Calculated properties

Cu6Hf2TaAs6 (space group P-31m) by PET-MAD-S 1.6 (machine-learned potential) (remark: without LO-TO splitting) -> highest Γ-point phonon frequency 261 cm-1
rhombohedral Rh7Ag (space group R-3m, No. 166) by SevenNet-l3i5 (machine-learned potential) (remark: without LO-TO splitting) -> highest Γ-point phonon frequency 241 cm-1
AuPbSeF (space group P4/nmm) by r2SCAN (remark: without LO-TO splitting) -> highest Γ-point phonon frequency 246 cm-1
tetragonal Ni3Mg2Ba (space group P4/mmm, No. 123) by HSE06 (remark: without LO-TO splitting) -> highest Γ-point phonon frequency 302 cm-1
orthorhombic Pt7Co2 (space group Fmmm, No. 69) by PBEsol (remark: without LO-TO splitting) -> highest Γ-point phonon frequency 222 cm-1
InGa4N3Sb2 (space group Imm2) by MACE-MPA-0 (machine-learned potential) (remark: without LO-TO splitting) -> highest Γ-point phonon frequency 501 cm-1
tetragonal V2HfN (space group P4/nmm, No. 129) by PET-OMAD-S (machine-learned potential) (remark: without LO-TO splitting) -> highest Γ-point phonon frequency 537 cm-1
TiMo6 (space group Fmmm) by PET-OMAD-S (machine-learned potential) (remark: without LO-TO splitting) -> highest Γ-point phonon frequency 252 cm-1